Calculated properties

[rev-vdW-DF2] pristine Ni(111), ordered monolayer of the carboxylic acid C5H10O2 (R-COOH → RCOO* + ½ H2, R = butyl), areal density 4.81 nm⁻², 1-molecule supercell (remark: not checked against measurements; uncertain by about 0.2 μB): adsorption-induced change in the spin magnetic moment of the ferromagnetic slab = 0.2 μB per molecule